First-principles data

formula, system, functional, remark, mean bond distance between the aluminum atom and its first neighbours [Å], minimum nearest-neighbor bond length d_min of Al [Å], longest Al nearest-neighbor bond length [Å], off-site displacement of the aluminum atom [Å], average first-shell distance around the replaced atom in the undoped lattice [Å], mean linear strain ε_lin if the fixed-cell constraint were released [%]
"Zn₂SnO₄ (P₄₁₂₂), with 6.25% of Zn replaced by Al (1.5 × 10^21 cm^-3)", "periodic array of neutral dopants, site beside 6 O, at the undoped r2SCAN lattice, site symmetry 2", r2SCAN meta-GGA, not checked against measurements, 1.948, 1.903, 2.004, 0.07, 2.123, -0.014